praseodymium(III) hydroxide (P6$_3$/m, no. 176), neutral Vac$_{Pr}$ center, Pr-rich growth conditions by r²SCAN -> defect formation energy 11.91 eV
SnPtLa$_3$ (Pnma, no. 62), neutral Vac$_{Sn}$ center, Sn-rich growth conditions by r2SCAN+rVV10 -> defect formation energy 3.13 eV
YInTe3 (Ama2), neutral Te vacancy, Te-rich by r2SCAN+rVV10 -> defect formation energy 2.05 eV
Na$_2$SiN$_2$ (Ibam, no. 72), neutral Vac$_{N}$ center, N-rich growth conditions by r²SCAN -> defect formation energy 4.44 eV